DFT results

Q: What does r2SCAN meta-GGA give for monoclinic Ge14Si17P in Pm?
A: The Fermi-level DOS projected onto Ge 4s orbitals (per eV per Ge atom) is 0.029, the Fermi-level DOS projected onto Ge 4p orbitals (per eV per Ge atom) is 0.047, the Fermi-level DOS projected onto Si 3p orbitals (per eV per Si atom) is 0.067 and the Fermi-level DOS projected onto P 3p orbitals (per eV per P atom) is 0.15.

Q: What does r2SCAN meta-GGA give for tetragonal MnFe2Rh9 in P4/mmm?
A: The Fermi-level DOS projected onto Mn 3d orbitals (per eV per Mn atom) is 0.46, the Fermi-level DOS projected onto Fe 3d orbitals (per eV per Fe atom) is 0.46 and the Fermi-level DOS projected onto Rh 4d orbitals (per eV per Rh atom) is 0.93.

Q: What does r2SCAN meta-GGA give for Ba3CaGa3 in P63/mmc?
A: The Fermi-level DOS projected onto Ba 5d orbitals (per eV per Ba atom) is 0.77, the Fermi-level DOS projected onto Ca 3d orbitals (per eV per Ca atom) is 0.30, the Fermi-level DOS projected onto Ga 4s orbitals (per eV per Ga atom) is 0.012 and the Fermi-level DOS projected onto Ga 4p orbitals (per eV per Ga atom) is 0.46.

Q: What does r2SCAN meta-GGA give for monoclinic Gd8Rh5C12 in C2/m?
A: The Fermi-level DOS projected onto Gd 5d orbitals (per eV per Gd atom) is 0.28, the Fermi-level DOS projected onto Gd 4f orbitals (per eV per Gd atom) is 0.028, the Fermi-level DOS projected onto Rh 4d orbitals (per eV per Rh atom) is 0.24 and the Fermi-level DOS projected onto C 2p orbitals (per eV per C atom) is 0.12.

Task: estimate the r2SCAN meta-GGA result for hexagonal ErNiP in P63/mmc.
Answer: Fermi-level DOS projected onto Er 5d orbitals (per eV per Er atom) 0.59, Fermi-level DOS projected onto Ni 3d orbitals (per eV per Ni atom) 0.34 and Fermi-level DOS projected onto P 3p orbitals (per eV per P atom) 0.17

Q: What does r2SCAN meta-GGA give for monoclinic Ni2RhCu in Cm?
A: The Fermi-level DOS projected onto Ni 3d orbitals (per eV per Ni atom) is 0.78, the Fermi-level DOS projected onto Rh 4d orbitals (per eV per Rh atom) is 0.94 and the Fermi-level DOS projected onto Cu 3d orbitals (per eV per Cu atom) is 0.18.

Q: What does r2SCAN+rVV10 give for tetragonal Ba4SbP in P4/mmm?
A: The Fermi-level DOS projected onto Ba 5d orbitals (per eV per Ba atom) is 0.61, the Fermi-level DOS projected onto Sb 5s orbitals (per eV per Sb atom) is 0.021, the Fermi-level DOS projected onto Sb 5p orbitals (per eV per Sb atom) is 0.082 and the Fermi-level DOS projected onto P 3p orbitals (per eV per P atom) is 0.073.

Q: What does r2SCAN+rVV10 give for orthorhombic LaBi3 in Cmcm?
A: The Fermi-level DOS projected onto La 5d orbitals (per eV per La atom) is 0.57, the Fermi-level DOS projected onto La 4f orbitals (per eV per La atom) is 0.095, the Fermi-level DOS projected onto Bi 6s orbitals (per eV per Bi atom) is 0.044 and the Fermi-level DOS projected onto Bi 6p orbitals (per eV per Bi atom) is 0.43.

Q: What does r2SCAN meta-GGA give for tetragonal BaIn2Ga2 in I4/mmm?
A: The Fermi-level DOS projected onto Ba 5d orbitals (per eV per Ba atom) is 0.26, the Fermi-level DOS projected onto In 5s orbitals (per eV per In atom) is 0.020, the Fermi-level DOS projected onto In 5p orbitals (per eV per In atom) is 0.27, the Fermi-level DOS projected onto Ga 4s orbitals (per eV per Ga atom) is 0.091 and the Fermi-level DOS projected onto Ga 4p orbitals (per eV per Ga atom) is 0.32.

Task: estimate the r2SCAN meta-GGA result for CrAl7 in Fm-3m.
Answer: Fermi-level DOS projected onto Cr 3d orbitals (per eV per Cr atom) 0.52 and Fermi-level DOS projected onto Al 3p orbitals (per eV per Al atom) 0.25

Task: estimate the r2SCAN meta-GGA result for hexagonal YSc6Mg in P-6m2.
Answer: Fermi-level DOS projected onto Y 4d orbitals (per eV per Y atom) 0.91 and Fermi-level DOS projected onto Sc 3d orbitals (per eV per Sc atom) 0.86

Q: What does r2SCAN meta-GGA give for hexagonal Mg4Al3 in P6/mmm?
A: The Fermi-level DOS projected onto Al 3p orbitals (per eV per Al atom) is 0.41.